First-principles data

Crystal, Functional, G_VRH [GPa], E_VRH [GPa], Single-crystal elastic constant C11 [GPa], Single-crystal elastic constant C12 [GPa], Single-crystal elastic constant C44 [GPa]
double perovskite Cs2AgAsBr6, optB88-vdW, 12.15, 31.76, 49.32, 16.60, 9.94